Simulation summary

We ran rev-vdW-DF2//r2SCAN+rVV10 on the reaction [C6H5S]* + Ru(tmm)(CO)3 → [C6H5S]Ru(tmm)(CO)2* + CO (Ru(tmm)(CO)3 = tricarbonyl(trimethylenemethane)ruthenium) at a full inhibitor layer of benzenethiol (bound by PhSH + NH2* → C6H5S* + NH3; 3.4 per nm²) on amorphous Si3N4 with 4.3 NH2 and 4.3 NH per nm² (1.16 nm² cell) (remark: not checked against measurements; its edge-sharing tetrahedra may be unusually reactive; one patch of a glass that a learned potential made; the slab has a lower form) and found that its reaction energy (from the separated reactants to the adsorbed products) is 2.24 eV and its reaction energy (from the separated reactants to the separated products) is 2.25 eV.

We ran r2SCAN+rVV10//rev-vdW-DF2 on the bond-breaking step BH₃* → BH₂* + H* on oxygen-precovered molybdenum (110), 10.7 O nm⁻² (1.12 nm² cell) (remark: not checked against measurements; the layer rearranges into a higher form than its reference, and a lower one may exist; the layer rearranges into a lower form than its reference; the layer has a lower arrangement that the search missed) and found that its reaction energy (each species adsorbed separately) is -0.35 eV.

When AlH(acac)* → AlH* + acac* on IrAl(110) (Al/Ir termination) (acac: acetylacetonate) is calculated with optB88-vdW//rev-vdW-DF2 (remark: this method puts whole depositions too far uphill; a bond is so stretched that an adsorbate may be little more than its pieces), the reaction energy (each species adsorbed separately) is 1.54 eV.

We ran RPBE//rev-vdW-DF2 on SiH₂Cl* → SiH₂* + Cl* on the Si-terminated NbSi₂(101̄2) surface (remark: not checked against measurements) and found that its reaction energy (each species adsorbed separately) is -0.47 eV.

When the reaction CH3CH2CH2C* → CH3CH2CHC* + H* on Ni(111) is calculated with rev-vdW-DF2 (remark: not checked against measurements), the reaction energy (each species adsorbed separately) is 0.06 eV.

We ran HSE06-D3(BJ)//r2SCAN+rVV10 on the ligand transfer F* + AlCl(CH3)2 → CH3* + AlFCl(CH3), which hands CH3 to a top Ga atom (originally bonded to 3 F and 2 O; already with 1 CH3 in place of as many F) on fluorinated beta-Ga₂O₃(010), 11.6 F/nm² (1.37 nm² cell) (remark: not checked against measurements; the ligand ends on another atom; the surface is metastable, as it has a lower form) and found that its reaction energy (from the separated reactants to the separated products) is -1.28 eV.

We ran optB88-vdW//rev-vdW-DF2 on CFO* → CO* + F* on Ir(211) (remark: not checked against measurements) and found that its reaction energy (each species adsorbed separately) is -1.06 eV.

We ran optB88-vdW//r2SCAN+rVV10 on the reaction [C4H10O2Si]H* + Hf(NMe2)4 → [C4H10O2Si]Hf(NMe2)3* + HNMe2 (Hf(NMe2)4 = tetrakis(dimethylamido)hafnium) at a full inhibitor layer of butyltrihydroxysilane (bound by Si(nBu)(OH)3 + H* → SiC4H11O2* + H2O; 2.8 per nm²), less one molecule per cell, on amorphous SiO2 with 4.1 OH per nm² (1.45 nm² cell) (remark: not checked against measurements; one patch of a glass that a learned potential made; the slab has a lower form) and found that its reaction energy (from the separated reactants to the adsorbed products) is -2.80 eV and its reaction energy (from the separated reactants to the separated products) is -1.62 eV.

We ran r2SCAN+rVV10//rev-vdW-DF2 on the surface step SiClF₃(ads) → SiClF₂(ads) + F(ads) on CsCl-structured RuSi(110) with mixed Ru/Si termination (remark: not checked against measurements) and found that its reaction energy (each species adsorbed separately) is -0.50 eV.

We ran r2SCAN on r2SCAN+rVV10 geometries on the reaction Si-CH3 + H2S → Si-SH + CH4 of one molecule with one Si-CH3 bond in Si₂₇C₁₈O₄₅H₅₄ supercell representing low-k OSG (SiCOH) with 2 terminal methyls per 3 Si (mean over 3 typical bonds) (remark: the same calculation in r2SCAN+rVV10 missed its lab check on reaction energies; the glass is a bond-switching model) and found that its reaction energy (from the free gas and the empty glass, with the by-product removed to the gas, negative if favourable) is -0.63 eV.

When the reaction PH* → H* + P* on Al/Co-terminated CoAl(110) is calculated with r2SCAN+rVV10//rev-vdW-DF2 (remark: not checked against measurements; the slab's lower magnetic state isn't used), the reaction energy (each species adsorbed separately) is -0.67 eV.

We ran r2SCAN+rVV10//rev-vdW-DF2 on the reaction HCl* → Cl* + H* on Al-terminated θ-CuAl2(001) precovered with 5.5 Cl per nm² (1.46 nm² cell) (remark: not checked against measurements; an adsorbed state may be short-lived) and found that its reaction energy (each species adsorbed separately) is -0.94 eV.

When the elementary step CH₂C(CH₂)NCHC* → CH₂C(CH₂)N* + CHC* on Ni-terminated δ-phase Ni₂Si(100) (b < a < c setting) is calculated with optB88-vdW//rev-vdW-DF2 (remark: not checked against measurements; the surface itself rearranges), the reaction energy (each species adsorbed separately) is 0.18 eV.

We ran r2SCAN+rVV10//rev-vdW-DF2 on the reaction iPr-amd* → CH3CH(CH2)NC(CH3)NCH(CH3)CH3* + H* on Co/Si-terminated CoSi(100) (iPr-amd: N,N'-diisopropylacetamidinate) (remark: not checked against measurements; the slab's lower magnetic state isn't used) and found that its reaction energy (each species adsorbed separately) is -0.01 eV.

We ran r2SCAN+rVV10//rev-vdW-DF2 on CH₃C(CH₃)CH₃* → CH₃C(CH₂)CH₃* + H* on the Al-terminated RuAl(100) surface (remark: not checked against measurements) and found that its reaction energy (each species adsorbed separately) is 0.69 eV.

We ran HSE06-D3(BJ)//r2SCAN+rVV10 with a ωB97M-V cluster correction on the etch step (*Si)SiF3 + HF(g) + NH3(g) → *SiH + NH3(g) + SiF4(g) (HF breaking the last Si-Si back bond, with NH3 as the proton's relay; once the site has reacted with 2 HF) on hydrogen-terminated silicon (110) with one Si-H bond per top-layer atom (1.25 nm² cell) (remark: not checked against measurements; may include the relief of strain in an etched pit) and found that its reaction energy (from the separated reactants to the separated products) is -2.59 eV, its reaction energy (from the separated reactants to the adsorbed products, before desorption) is -3.01 eV and its desorption energy of both gaseous products is 0.41 eV.

We ran optB88-vdW//rev-vdW-DF2 on the elementary reaction SiH₄* → SiH₃* + H* on the Si-terminated (111) surface of C54-phase TiSi₂ at a preadsorbed Cl coverage of 10.3 nm⁻² (1.36 nm² cell) (remark: not checked against measurements; the surface itself rearranges; the layer rearranges into a lower form than its reference; an adsorbed state may be short-lived; the layer has a lower arrangement that the search missed; may include a further rebuilding of the surface) and found that its reaction energy (each species adsorbed separately) is 0.29 eV.

When the reaction Hf(MeCp)2Me(OMe) → Hf(MeCp)2(OMe)* + Me* (Hf(MeCp)2Me(OMe) = methoxo(methyl)bis(methylcyclopentadienyl)hafnium) at a full inhibitor layer of ethanol (bound by EtOH → C2H5O* + ½ H2; 6.7 per nm²), less one molecule per cell, on clean W(110) (1.48 nm² cell) is calculated with rev-vdW-DF2//r2SCAN+rVV10 (remark: not checked against measurements; a product has no bond to the surface, and might desorb; the reference layer relaxed to a lower form), the reaction energy (from the separated reactants to the adsorbed products) is 0.39 eV.

When the reaction O-H* + Hf(MeCp)2Me(OMe) → O-Hf(MeCp)2(OMe)* + CH4 (Hf(MeCp)2Me(OMe) = methoxo(methyl)bis(methylcyclopentadienyl)hafnium) at a full inhibitor layer of acetylacetone (enol) (bound by Hacac + OH* → C5H7O2* + H2O; 3.3 per nm²), less one molecule per cell, on a-HfO₂ with a surface OH coverage of 6.7 per nm² (1.19 nm² cell) is calculated with ωB97M-V//r2SCAN+rVV10 (remark: not checked against measurements; one patch of a glass that a learned potential made; the separated products may be too high), the reaction energy (from the separated reactants to the separated products) is -0.98 eV.

When the reaction RuO4 → RuO3* + O* at a full inhibitor layer of 1,3-dimethylimidazol-2-ylidene (bound by IMe → C5H7N2* + ½ H2; 3.8 per nm²) on bare Ru(0001) (1.57 nm² cell) is calculated with rev-vdW-DF2//r2SCAN+rVV10 (remark: not checked against measurements; the inhibitors move aside, over an unknown barrier), the reaction energy (from the separated reactants to the adsorbed products) is -2.34 eV.

We ran optB88-vdW//rev-vdW-DF2 on H loss from CH₃* to give CH₂* and H* on the Si-terminated (101̄1) facet of hexagonal-phase MoSi₂ (remark: not checked against measurements) and found that its reaction energy (each species adsorbed separately) is -0.03 eV.

We ran RPBE//r2SCAN+rVV10 on the etch step *RhF + *F → RhF2(g) (the Rh is an adatom, and takes F from the terrace) on Rh(111) with 9.1×10¹⁴ F/cm² on its terrace (0.99 nm² cell) (remark: not checked against measurements; another form of the site takes a further ligand with no barrier; its electronic state is in doubt; r2SCAN+rVV10's magnetism here may be an artefact) and found that its reaction energy (to the adsorbed products, before desorption) is -0.79 eV and its reaction energy (to the adsorbed product in its lowest form found) is -1.01 eV.

When the reaction Zn-O + H2O → Zn-OH + H-O of one molecule with one Zn-O bond in a-InGaZnO₄ (at one 1.89 Å bond picked as typical, with the attacked Zn bonded to 4 O, and the leaving O to 2 Ga and 1 Zn at angles of 114° and 128° to the bond) is calculated with r2SCAN on r2SCAN+rVV10 geometries (remark: the same calculation in r2SCAN+rVV10 missed its lab check on reaction energies; a learned potential made the glass; other bonds change too; the search is unsure in glasses with a metal; the attacked bond doesn't fully break), the reaction energy (from the free gas and the empty glass, negative if favourable) is 0.25 eV.

When the reaction Hacac → acac* + H* (by O-H scission; Hacac = acetylacetone (enol)) on a-Ta₂O₅ with a surface OH coverage of 4.7 per nm² (1.27 nm² cell) is calculated with ωB97M-V//r2SCAN+rVV10 (remark: not checked against measurements; one patch of a glass that a learned potential made; the product is barely a minimum; the slab has a lower form), the reaction energy (from the separated reactants to the adsorbed products) is -1.17 eV.